DFT results

## SnZrHf (101̄0) [P6̄2m], 13.3 Å film
r²SCAN results
work function φ: 3.86 eV

## Al₂Ca₄N, (110) surface slab, about 8 Å thick (on the ordered crystal's own axes), with Ba for the outermost Ca
HSE12s results
work function φ: 2.22 eV

## Al₅Ni₂TaTi₂ (100) [P4/mbm], 8.6 Å film
HSE results
work function φ: 4.04 eV

## TaHfC₂ (100) [P4/nmm], 8.0 Å film
HSE results
work function φ: 3.61 eV

## AlGa₂Pd₂ (101̄0) [P3̄m1], 11.0 Å film
GGA-PBEsol results
work function φ: 4.68 eV

## Ni5SnAs2, (001) film, about 11 Å thick (on the ordered crystal's own axes), with Sb for the outermost As
AM05 results
work function φ: 4.45 eV

## ZnCu₂CaBa₂O₆ (101) [P4/mmm], 3.7 Å film
HSE results
work function φ: 3.73 eV

## Ag₃Te₂ (101) [P4̄2₁m], 8.3 Å film
AM05 results
work function φ: 5.05 eV

## Ni₃Co₃Fe (101̄0) [P6₃/m], 11.3 Å film
HSE results
work function φ: 4.24 eV

## HfTiGe4 [C2/m], (110) surface, 8.9 Å film
HSE results
work function φ: 4.35 eV

## Tl₃Ca (111) [Pm3̄m], 5.5 Å film
GGA-PBEsol results
remark: doubtful
work function φ: 3.69 eV

## Ru₂Mo (0001) [P6₃/mmc], 6.5 Å film
GGA-PBEsol results
work function φ: 4.77 eV

## cerium gallate (001) [Pnma], 5.4 Å film
PBEsol+SOC results
work function φ: 2.46 eV

## Al₃Ni₃PtCo (110) [P4mm], 10.0 Å film
r²SCAN results
work function φ: 4.93 eV

## Mn₃TaTi₂ (110) [P4/mmm], 4.2 Å film
GGA-PBEsol results
work function φ: 4.23 eV

## WNb₂TaC₄ (112̄0) [R3m], 6.3 Å film
HSE results
work function φ: 4.14 eV

## RhTa₄ (110) [I4/m], 5.0 Å film
MS1 results
work function φ: 3.99 eV

## ScInAl, (11-20) film, about 14 Å thick
HSE results
work function φ: 4.24 eV

## K₂N₂Cl, (010) surface slab, about 8 Å thick (on the ordered crystal's own axes), with Rb for the outermost K
GGA-PBEsol results
work function φ: 1.51 eV

## La6AgGa [I4/mmm], (100) surface, 8.0 Å film
HSEsol results
work function φ: 2.93 eV

## NiPtCo₂ (100) [I4/mmm], 7.2 Å film
r²SCAN results
work function φ: 4.77 eV

## VTaHfC₂ (112̄0) [R3m], 7.8 Å film
r²SCAN results
work function φ: 3.25 eV

## ZnRhSb (110) [F4̄3m], 8.6 Å film
LDA results
work function φ: 4.84 eV

## ZnAgHf (112̄0) [P6̄m2], 11.3 Å film
HSEsol+SOC results
work function φ: 4.54 eV